1. Sc2AlN3 (scandium aluminum nitride) (P-3m1, no. 164): GW (G₀W₀@HSE06) calculated minimum direct energy gap 3.388 eV
2. Mg2Ga2S2Se3 (P-3m1, no. 164): MGGAC calculated minimum direct energy gap 2.011 eV